Computed values

HISS run on nitrogen substituting for oxygen near the interface of amorphous HfO2 on amorphous In3GaZn2O8, 0.5 Å into the amorphous HfO2 from interface 1, at a site bonded to 2 Hf + 1 In + 1 Zn, Fermi level at the VBM of amorphous In3GaZn2O8, against N2 molecules and O2 molecules (remark: one site in one model; includes a wider rearrangement of the stack; not converged with the cell's size; not checked against measurements) finished: defect formation energy in charge state +5 = -4.34 eV, defect formation energy in charge state +4 = -2.91 eV, defect formation energy in charge state +3 = 0.07 eV
optB88-vdW//rev-vdW-DF2 run on one more C2H5 adsorbate on a Ru(0001) slab preloaded with 4.9 C2H5 per nm², in-plane cell area 1.02 nm² (remark: the same calculation in rev-vdW-DF2 missed its lab check on clean surfaces; the layer has a lower arrangement that the search missed) finished: E_f (vs. CH4(g), H2(g)) = 1.10 eV, E_ads − E_ads(clean surface), positive if weaker = 0.28 eV